Calculated properties

CsKLi2Se2 in P4mm by hybrid DFT (HSE06) -> computed direct band gap 3.29 eV, computed band gap with SOC 3.06 eV, computed spin-orbit-corrected direct band-gap energy 3.15 eV
ZrMo6S8 in R-3 by hybrid DFT (HSE06) -> computed direct band gap 0.75 eV, computed band gap with SOC 0.64 eV
CsCeTeCl2 in Cmcm by hybrid DFT (HSE06) -> computed direct band gap 1.90 eV
LaY3S6 in P21/m by hybrid DFT (HSE06) -> computed direct band gap 1.88 eV, computed band gap with SOC 1.87 eV
Tl3Sc(AsO4)2 in P-3m1 by hybrid DFT (HSE06) -> computed direct band gap 4.34 eV, computed band gap with SOC 4.14 eV, computed spin-orbit-corrected direct band-gap energy 4.18 eV
Sn2VCl6 in P21/c by hybrid DFT (HSE06) -> computed direct band gap 2.95 eV, computed band gap with SOC 2.86 eV
Ag2HgAuI6 in P1 by r2SCAN+rVV10 -> computed direct band gap 0.38 eV, computed band gap with SOC 0.25 eV
Rb3CeSm3Se8 in R-3m by hybrid DFT (HSE06) (remark: 4f levels left out) -> computed direct band gap 2.06 eV
La2CuTi3O10 in I-4m2 by hybrid DFT (HSE06) -> computed direct band gap 3.61 eV
Nd6PuO12 in R-3 by hybrid DFT (HSE06) (remark: 4f levels left out) -> computed direct band gap 2.71 eV
In2SnTe in I-42d by hybrid DFT (HSE06) -> computed direct band gap 0.34 eV, computed band gap with SOC 0.14 eV, computed spin-orbit-corrected direct band-gap energy 0.14 eV
NaMgIrO4 in Imma by hybrid DFT (HSE06) -> computed direct band gap 2.18 eV
As2S5 in C2/c by GW (G0W0@r2SCAN) -> computed direct band gap 2.50 eV, quasiparticle residue at the top of the valence band 0.73, Z factor at the conduction band edge 0.76, computed band gap with SOC 2.40 eV, computed spin-orbit-corrected direct band-gap energy 2.50 eV; vs experiment: As2S5 (amorphous): optical gap = 2.2 eV (optical absorption edge)
NaCdBr3 in R-3 by hybrid DFT (HSE06) -> computed direct band gap 4.32 eV, computed band gap with SOC 4.05 eV, computed spin-orbit-corrected direct band-gap energy 4.17 eV
Ac3SbS6 in Cmc21 by r2SCAN+rVV10 -> computed direct band gap 1.86 eV, computed band gap with SOC 1.73 eV
Li3MnSbO6 in C2 by hybrid DFT (HSE06) -> computed direct band gap 4.35 eV, computed band gap with SOC 4.19 eV
Sr2CeThAs4 in P2/m by hybrid DFT (HSE06) -> computed direct band gap 0.91 eV, computed band gap with SOC 0.80 eV, computed spin-orbit-corrected direct band-gap energy 0.82 eV
CuInGaO4 in R3m by hybrid DFT (HSE06) -> computed direct band gap 1.10 eV
BaMnAsF in P4/nmm by GW (G0W0@r2SCAN) -> computed direct band gap 1.84 eV, computed band gap with SOC 1.78 eV, quasiparticle residue at the top of the valence band 0.73, Z factor at the conduction band edge 0.75
Na3Zn2AuO6 in C2/m by hybrid DFT (HSE06) -> computed direct band gap 3.34 eV, computed band gap with SOC 3.29 eV, computed spin-orbit-corrected direct band-gap energy 3.39 eV
RbZnO in Immm by hybrid DFT (HSE06) -> computed direct band gap 1.86 eV, computed band gap with SOC 1.86 eV
Sr2ZrSnO6 in Fm-3m by DFT (r2SCAN) -> computed direct band gap 5.01 eV, computed band gap with SOC 5.01 eV
Cm2PoO2 in I4/mmm by DFT (r2SCAN) -> computed direct band gap 1.65 eV
ilmenite-type ZnTiO3 by hybrid DFT (HSE06) -> computed direct band gap 4.79 eV, computed band gap with SOC 4.77 eV; vs experiment: band gap = 3.1 eV
NaUO2Br2 in Amm2 by hybrid DFT (HSE06) -> computed direct band gap 3.68 eV
K2ZrSnTe4 in P2/m by hybrid DFT (HSE06) -> computed direct band gap 0.39 eV, computed band gap with SOC 0.18 eV, computed spin-orbit-corrected direct band-gap energy 0.32 eV
K3(CO3)F in R-3c by GW (G0W0@r2SCAN) -> computed direct band gap 7.65 eV, quasiparticle residue at the top of the valence band 0.81, Z factor at the conduction band edge 0.89
Ca3Co2Si4O14 in C2/c by hybrid DFT (HSE06) -> computed direct band gap 2.87 eV
RbRuCl6 in Cccm by hybrid DFT (HSE06) -> computed direct band gap 1.81 eV
Ba4PaIr3O12 in R-3m by hybrid DFT (HSE06) -> computed direct band gap 1.87 eV, computed band gap with SOC 1.55 eV, computed spin-orbit-corrected direct band-gap energy 1.66 eV
BaCuRuF7 in Cc by hybrid DFT (HSE06) -> computed direct band gap 2.65 eV
Na3Nd2TbS6 in C2/m by hybrid DFT (HSE06) (remark: 4f levels left out) -> computed direct band gap 3.40 eV